DFT results

- As dangling bond (backed by two Ga and one As) with added F near the interface of Al2O3 on As-terminated GaAs(001), 1.2 Å into the GaAs from interface 2, the lower As-terminated (001) face of GaAs against Al2O3: HISS (remark: one site in one model; the site was built around H, so may be tight; a lower structure may be missing; the passivant doesn't stay bonded at the defect; the defect moves or rebonds away from this site; not checked against measurements) energy gain on capture of a free F atom (positive if bound) without change of the charge state -1 3.55 eV, fluorine binding energy referenced to the free atom (Fermi energy at the GaAs valence-band maximum, positive if favourable) 4.33 eV
- V_O–F complex near the a-SiO$_{2}$/β-Ga$_{2}$O$_{3}$($\bar{2}$01) interface, 1.0 Å into the β-Ga2O3 from interface 1: HISS (remark: one site in one model; not checked against measurements) energy gain on capture of a free F atom (positive if bound) without change of the charge state +1 6.46 eV, energy gain on capture of a free F atom (positive if bound) without change of the charge state 0 4.56 eV, binding energy (positive if bound) relative to a free F atom (Fermi level at the VBM of β-Ga2O3) 3.18 eV, binding energy (positive if bound) relative to a free F atom (Fermi level at mid-gap of β-Ga2O3) 5.85 eV, binding energy (positive if bound) relative to a free F atom (Fermi level at the CBM of β-Ga2O3) 4.67 eV
- F at an O vacancy near the interface of HfO$_{2}$/SiO$_{2}$ on Si(001) (structural model 2), 0.0 Å into the Si from interface 1, the upper (001) face of Si against SiO2: HISS (remark: one site in one model; not checked against measurements) energy gain on capture of a free F atom (positive if bound) without change of the charge state 0 4.00 eV, energy required to remove F as a free atom with E$_{F}$ at the top of the Si valence band 5.25 eV, energy gained on binding a free fluorine atom when the Fermi level lies at silicon mid-gap 4.55 eV, binding energy E$_{b}$ with respect to a free F atom (E$_{F}$ at the Si CBM, E$_{b}$ > 0 if bound) 4.40 eV
- an O vacancy with added F near the interface of amorphous Al2O3 on amorphous SiO2, 2.1 Å into the amorphous Al2O3 from interface 1: HSE06 (remark: one site in one model; an unsure charge correction; a lower structure may be missing; not checked against measurements) energy released on binding a free F atom, with the Fermi level at the valence-band maximum of amorphous Al$_{2}$O$_{3}$ 2.71 eV, energy required to remove the F atom to a free atom, with the Fermi level at midgap of amorphous Al$_{2}$O$_{3}$ 5.43 eV
- Al substituting for In, with F added, near the a-HfO$_{2}$/a-In$_{2}$O$_{3}$ interface, 6.7 Å into the amorphous In2O3 from interface 1: HISS (remark: one site in one model; includes a wider rearrangement of the stack; not checked against measurements) energy gain on capture of a free F atom (positive if bound) without change of the charge state 0 2.30 eV, energy released on binding a free F atom, with the Fermi level at the valence-band maximum of amorphous In$_{2}$O$_{3}$ 6.74 eV, energy required to remove the F atom to a free atom, with the Fermi level at midgap of amorphous In$_{2}$O$_{3}$ 3.78 eV, binding energy E$_{b}$ referenced to an isolated F atom, positive for a bound state, for the Fermi level at the conduction band minimum of amorphous In$_{2}$O$_{3}$ 3.58 eV
- •N≡Ga3 dangling bond with an added F, near the interface of Si$_{3}$N$_{4}$ on polar-face GaN, 1.0 Å into the GaN from interface 2, the N face, (000-1), of GaN against Si3N4: r2SCAN (remark: one site in one model; the site was built around H, so may be tight; a lower structure may be missing; a nearby site is lower; a lower state of another sort isn't counted; not checked against measurements) energy gain on capture of a free F atom (positive if bound) without change of the charge state 0 2.79 eV, fluorine binding energy referenced to the free atom (Fermi energy at the GaN valence-band maximum, positive if favourable) 2.79 eV
- O vacancy with added F near the interface of SiO$_{2}$ on the polar faces of 4H-SiC, 2.6 Å into the amorphous SiO2 from interface 1, the Si face, (0001), of 4H-SiC against SiO2: HISS (remark: one site in one model; the carrier is trapped on other atoms nearby; not checked against measurements) energy gain on capture of a free F atom (positive if bound) without change of the charge state +1 6.51 eV